Compound & Symmetry & Case & Theory & Remark & Result \\
\hline
single Ir adatom on the Ag(100) surface & - & - & transition-state theory on RPBE with r2SCAN+rVV10's prefactor & the same calculation in r2SCAN+rVV10 missed its lab check on barriers; functionals disagree on its spin & k$_{hop}$ per path along the easiest direction (T = 25 °C) 6.7e-07 s⁻¹; k$_{hop}$ per path along the easiest direction (T = 100 °C) 0.0038 s⁻¹; k$_{hop}$ per path along the easiest direction (T = 250 °C) 74 s⁻¹; k$_{hop}$ per path along the easiest direction (T = 400 °C) 18000 s⁻¹ \\
OH-terminated α-cristobalite SiO$_{2}$(101) with 4.9 single Si-OH groups per nm² & - & band of the C-C stretch of CH bonded to two C and Hf (the lower in wavenumber of 2 such; 2 modes per cell) at the reacting site after the step O-H* + HfCp2Me2 → O-Hf(C5H5)2Me* + CH4, 1.6 nm² cell & rev-vdW-DF2 & such values missed their lab check in r2SCAN+rVV10; the product may have lower forms & intensity-weighted mean harmonic frequency 1128 cm-1 \\
restructured clean m-ZrO$_{2}$(001) after adsorption of 2.8 HBr molecules per nm² & - & 1.07 nm² cell & r2SCAN+rVV10 & a rebuilt layer, which a real surface needn't reach; from a provisional projection & mean Br-Zr ICOHP for added Br bonded to 2 Zr -2.61 eV; ICOBI_avg (Br–Zr) for added Br with 2 Br–Zr bonds 0.46 \\
MgZnO$_{2}$ & #26 & molybdenum substitutional on zinc, an ordered alloy & DD-RSH-CAM & - & no-phonon line energy for electron trapping by the defect in charge state +3 3.42 eV; relaxation energy for electron capture in charge state +3 1.20 eV; mean phonon energy ħω for electron capture at q = +3 94 meV; classical electron capture barrier for charge state +3 1.03 eV; PL band maximum ħω_max for radiative capture of a CBM electron in charge state +3 2.22 eV; 300 K emission peak width (FWHM) for capture of a CBM electron by the +3 charge state 0.81 eV \\
SnSSe (Se-Sn-S from the bottom) on PtSe$_{2}$ bilayer as its top layer slides from the AbC AbC into the AbC BcA stacking & - & sites lettered from the bottom, anions in capitals, strained to a common lattice & LDA & not checked against measurements & peak interlayer shear stress (out of AbC BcA stacking) 624 MPa \\
amorphous InGaZnO$_{4}$ generated with a cooling rate of 3 K/ps & - & metal with a share of the trapped electrons at an O vacancy holding one H (charge -1; with two electrons trapped on metals) & r²SCAN & such values missed their lab check; a learned potential made the glass; some sites may ionize in a larger cell; some sites include a lasting rearrangement of the glass; most sites are probably less stable than at charge +1 & mean absolute ⁷¹Ga NQCC (C_Q) across 24 sites where that atom is Ga 23.2 MHz; absolute ⁷¹Ga C_Q (lowest of 24 sites where that metal is Ga) 8.8 MHz; magnitude of the strongest ⁷¹Ga NMR quadrupolar coupling C_Q among 24 such Ga sites 50.7 MHz; standard deviation (1σ) of the magnitude of the ⁷¹Ga quadrupolar coupling constant C_Q over 24 sites where that atom is Ga 9.8 MHz \\
4H-SiC & P63mc & Si on C's site next to vanadium (V, which isn't a vacancy) on Si's site, 4H polytype, charge +2, spin 1/2, on the hexagonal site of C and the hexagonal site of Si, about Cs symmetry, nucleus: Si with 4 C at 1.82 to 1.95 Å and 1 V at 2.42 Å, 2.42 Å from the atom with the most spin, mean of 2 alike & HSE & - & N↑ − N↓ in the atom's Voronoi cell 0.009 electrons; PAW-sphere p spin population of the atom 0.002 electrons; d-orbital spin population in the atom's PAW sphere 0.002 electrons \\
AlAs & F-43m & interstitial H at the As core of the 90° Shockley partial, Burgers vector 1/6⟨112⟩, line along ⟨110⟩, glide plane (111), core structure: glide set, with the double-period reconstruction, one defect per 16.1 Å of line & HSE06 on r2SCAN geometries & not checked against measurements & lowest-formation-energy charge state in the dislocation core, E$_{F}$ at midgap -1 e; lowest-formation-energy charge state in the bulk crystal, E$_{F}$ at midgap -1 e; ε(+1/-1) − E$_{VBM}$ in the bulk 1.04 eV \\
adsorbate-free rutile-type TiO$_{2}$(110) & - & ordered monolayer of the amine C6H7N (R-NH2 → RNH2*, R = phenyl), 2.61 molecules per nm², 1 per cell & rev-vdW-DF2 & not checked against measurements; sensitive to the slab's thickness & energy change per molecule on reaction of the gas with the uncoated surface (negative if energy is released) -1.58 eV; areal reaction energy ΔE/A (uncoated surface and gas as reference, ΔE < 0 favorable) -4.1 eV/nm² \\
TiN & Fm-3m & dissolved Sn, rich limits set by the pure elements or spontaneous vacancies, ignoring other compounds & optB86b-vdW on r2SCAN geometries & not checked against measurements & activation energy for interstitial diffusion at equilibrium under Ti-rich conditions, referenced to the most stable site 10.58 eV; activation energy for interstitial diffusion at equilibrium under N-rich conditions, referenced to the most stable site 13.10 eV \\
a-In-Ga-O (cation ratio In:Ga = 1:5) & - & O atom (bonded to 3 Ga; 2.43 Å from the defect) at interstitial H (charge -1; as H on metal; nearest metals Ga at 1.6 Å, Ga at 2.3 Å, Ga at 2.4 Å, Ga at 2.8 Å and Ga at 3.0 Å) & LAK on r2SCAN geometries & such values missed their lab check; a learned potential made the glass; usually not the lowest form at this charge & ¹⁷O quadrupole coupling constant (C_Q) 5.53 MHz \\
F-Si(110) surface with each top Si atom singly terminated & - & etch step (*Si)(*SiF)2SiF + NH3(g) → (*Si)(*SiF)2Si(NH2) + HF(g) (NH3 replacing F), 1.25 nm² cell & HSE06-D3(BJ)//r2SCAN+rVV10 & its k-points omit Γ, so the gap may be too wide & calculated gap between the highest occupied and lowest unoccupied levels of the thin slab before reaction, including surface states 2.43 eV; pre-reaction highest occupied energy level of the slab with respect to vacuum -7.38 eV; slab LUMO energy vs. vacuum before the reaction step -4.95 eV; calculated E$_{LUMO}$ − E$_{HOMO}$ of the reacted thin slab (surface states counted, any gas product removed) 2.44 eV; vacuum-referenced energy of the slab's highest occupied state after reaction and desorption of any volatile product -7.08 eV; vacuum-referenced energy of the slab's lowest unoccupied state after reaction and desorption of any volatile product -4.64 eV \\
normal Si-O bond in the near-interface region of SiO$_{2}$ on Si-strained Si$_{0.5}$Ge$_{0.5}$(001) & - & 0.8 Å into the amorphous SiO2 from interface 1, total charge 0, reaction: among the atoms of Si-O + H2O, a step that breaks O-H and forms Si-O, Si-O and O-H & r2SCAN+rVV10 & one path at one site in one model; not checked against measurements & total-energy change from initial to final state 1.33 eV \\
H$_{3}$PO$_{4}$-assisted aqueous hydrolysis of the B-N bond in the boron nitride cluster model B(NH$_{2}$)(OH)-NHB(NH$_{2}$)$_{2}$ & - & 3 further explicit waters, etchant at 1 mol/L, associative path & ωB97M-V/SMD//B3LYP-D4 & this method missed its lab check & electronic complexation energy (reactant complex minus separated reactants) -68.1 kJ/mol; electronic energy ΔE of the first intermediate (an adduct) with the separated reactants as zero -89.9 kJ/mol; electronic energy of the hydrogen-transfer transition state (TS2) referenced to the infinitely separated reactants -87.5 kJ/mol; relative electronic energy of the second intermediate (adduct, separated reactants set to zero) -106.7 kJ/mol; relative electronic energy of TS3 (H transfer, separated reactants set to zero) -67.9 kJ/mol; E$_{el}$(INT3, adduct) − E$_{el}$(separated reactants) -118.1 kJ/mol \\
perovskite-type BaZrO$_{3}$ co-doped on the Ba sublattice with 1 La and 1 Li per 8 formula units & - & lowest arrangement found, stress-free, space group Pm & DD-PBE0 on r2SCAN+rVV10 geometries & not checked against measurements & calculated band gap E$_{g}$ 5.27 eV \\
interstitial H in amorphous In-W oxide (In:W = 5:1) & - & 165-atom sample no. 2, Fermi level at the conduction band minimum, against ½H2 & HISS & a learned potential made the glass; the activation energy is too high, to judge by measurements on In-Ga-Zn oxides & E$_{f}$ + E$_{m}$ (lowest formation energy, long-range migration barrier), q = +1 0.95 eV \\
zirconium orthosilicate (ZrSiO$_{4}$) & #141 & lanthanum substitutional on zirconium, charge 0, spin 1/2, about C1 symmetry, nucleus: Zr with 8 O at 2.05 to 2.31 Å, 2.11 Å from the atom with the most spin & PBEsol on HSE06 geometries & the defect's images may have set the spin's place; the isotropic part is numerically unsure by about 3 MHz; the isotropic part lacks core polarization & isotropic hyperfine parameter a for zirconium-91 7.80 MHz \\
molybdenite (molybdenum(IV) sulfide) & #194 & palladium interstitial, in the growth that favours it most, with chemical potentials relative to the elements of -0.01 eV for Pd & r2SCAN+rVV10 with HSE06 band edges & a lower state may be missing; not checked against measurements & defect formation energy ΔH$_{D}$,q (q = -2, E$_{F}$ = E$_{V}$) 4.83 eV \\
clean Co(0001) & - & reaction H2O → OH* + H* (dissociative adsorption), 0.84 nm² cell & r2SCAN+rVV10 & - & Bader charge on the reacting O atom in the transition state -1.18 e; Bader charge on the reacting H atom in the transition state 0.22 e \\
zircon-type hafnium orthosilicate & - & helium interstitial, in the lowest form on its migration path & r²SCAN & not checked against measurements & relaxation volume of the defect with charge 0 2.4 Å³ \\
aqueous acid attack by H$_{3}$O⁺ on cluster-modeled TiO$_{2}$ (Ti(OH)F$_{2}$-OTi(OH)$_{3}$) with hydrolytic Ti-O bond rupture & - & 3 further explicit waters, etchant at 1 mol/L, hydrolysis & PBE0-D3(BJ)/SMD//B3LYP-D4 & this method missed its lab check; the metal has fewer neighbors than in many solids, so may react far more easily than its film; the metal may hold too few waters; ωB97M-V's barriers on metals are below measured ones; forms with a further bridge, which can be much lower, were left out & ΔG‡ at 25 °C (maximum rise in G from the reactants or any prior minimum) 43.9 kJ/mol; log10 k (Eyring, per bond, k in s⁻¹, 25 °C, 1 M etchant) 5.1 \\
gas-phase oxidative addition of HF to PtCl2(CO) to form PtHCl2F(CO) & - & - & ωB97X-D3(BJ) & a species has a lower, rearranged form & charge on the platinum centre in the product by Hirshfeld partitioning 0.56 e \\
β-trisilicon tetranitride & - & germanium–hydrogen defect pair (Ge$_{\mathrm{Si}}$–H$_{\mathrm{i}}$), net spin 1 μB at charge 0 and 0 μB at charge -1 & HISS & it has rearranged away from the named sites; one charge is never the lowest (negative U) & ΔQ (0/-1) 2.64 amu^½ Å; largest atomic displacement between the 0 and -1 charge states 0.29 Å \\
alpha-aluminium oxide & #167 & yttrium–oxygen defect pair (Y$_{\mathrm{Al}}$–O$_{\mathrm{i}}$), charge 0, C1 symmetry, local vibrational mode: the highest of 2, mainly a stretch of O-O & RPBE at r2SCAN's lattice & its lab check passed, but had no case like this & harmonic wavenumber 1064 cm-1 \\
fifth transition state in the aqueous oxidation of the In-P bond of In(OH)2(H2O)-PH2 (a cluster model of InP) by H2O2 & - & 2 further explicit waters, etchant at 1 mol/L, multistep oxidation; at this point: 2 H transfers & ωB97M-V/SMD//B3LYP-D4 & - & In-P WBO (bond to leaving group) 0.67; IAO atomic charge at the In centre 1.37 e; IAO atomic charge on the departing P atom 0.86 e \\
the reaction SiH3CH3* → SiH2CH3* + H* on Si-terminated Mo3Si(110) precovered with 8.9 Si per nm² & - & 1.35 nm² cell & optB88-vdW//rev-vdW-DF2 & the same calculation in rev-vdW-DF2 missed its lab check on clean surfaces' barriers; the barrier may be too low, as DFT didn't follow the whole path; it binds differently on the clean surface & transition-state energy relative to that on the clean surface, both referenced to the gas phase 0.97 eV \\
amorphous In-Zn oxide (In:Zn = 1:2) & - & O atom (bonded to 2 In and 1 Zn at 1.88 to 2.05 Å), defect-free, quenched sample 4 & r²SCAN & such values missed their lab check; a learned potential made the glass & ¹⁷O quadrupole coupling constant (C_Q) 4.35 MHz; quadrupolar asymmetry 0.67 \\
Ge(111), with one H on each top Ge atom & - & etch step (*Ge)SiF3 + HF(g) + H2O(g) → *GeH + H2O(g) + SiF4(g) (HF breaking the last Si-Ge back bond, with H2O as the proton's relay), 1.25 nm² cell & transition-state theory on r2SCAN+rVV10 & this method missed its lab check on barriers; other bonds change too & log10 of the rate constant in s⁻¹ for reaction from the adsorbed state at 25 °C -3.7; log10 of the rate constant in s⁻¹ for reaction from the adsorbed state at 250 °C 2.5; log10 of the rate constant in s⁻¹ for reaction from the adsorbed state at 600 °C 5.8 \\
OH⁻-mediated breaking of the Si–H bond of SiH$_{2}$(NH$_{2}$)–H in water (cluster model for H-rich nitride or polysilazane) & - & 3 further explicit waters, etchant at 1 mol/L, associative path & ωB97M-V/SMD//B3LYP-D4 & this method missed its lab check & ΔG‡ at 25 °C (maximum rise in G from the reactants or any prior minimum) 45.0 kJ/mol; log10 k (Eyring, per bond, k in s⁻¹, 25 °C, 1 M etchant) 4.9; log_10 of the per-bond second-order Eyring rate constant (M⁻¹ s⁻¹) at 25 °C in the dilute limit 4.9 \\
Mo(110), with half a layer of O in threefold hollows (2×1) & - & Cl atom (bonded to W; Cl-W 2.27 Å; one of 2 alike) of intact adsorbed WCl5, coverage 0.89 per nm² & r2SCAN ΔSCF on r2SCAN+rVV10 geometries & not checked against measurements; partly dissociated, with a bond stretched by over 18%; at best metastable, as a reacted form is lower; may include a change of magnetic state & Cl 2p3/2 binding energy shift relative to Cl bonded to H in gas-phase HCl (work function of the adsorbate-free surface added) -4.38 eV; Cl 2p3/2 BE shift due to final-state effects, referenced to Cl bound to H in HCl vapor (WF of the adsorbate-free surface added to the BE) -4.10 eV \\
amorphous indium gallium zinc oxide with an atomic ratio of In:Ga:Zn = 1:3:6 & - & O atom (bonded to 2 In and 1 Ga; 2.74 Å from the defect) at an O vacancy holding two H (charge 0; as two H on metals; the missing O was bonded to 2 Ga and 1 Zn; nearest metals Ga at 1.8 Å, Ga at 1.9 Å, Zn at 2.5 Å, Ga at 2.6 Å and Zn at 3.2 Å) & r²SCAN & such values missed their lab check; a learned potential made the glass & ¹⁷O quadrupole coupling constant (C_Q) 3.97 MHz; quadrupolar asymmetry 0.31 \\
the aqueous cleavage of the Ga-O bond of Ga(OH)2(H2O)-OSn(OH)3 (a cluster model of an oxide of In, Ga, Zn or Sn, such as IGZO or ITO) by water & - & 3 further explicit waters, in pure water, hydrolysis & ωB97M-V/SMD//B3LYP-D4 & this method missed its lab check; includes the metal's uptake of water; the metal may hold too few waters; forms with a further bridge, which can be much lower, were left out & electronic complexation energy (reactant complex minus separated reactants) -141.2 kJ/mol; transition-state electronic energy for Ga–O bond cleavage relative to separated reactants -96.6 kJ/mol; electronic energy of the product complex relative to the isolated reactants -113.2 kJ/mol \\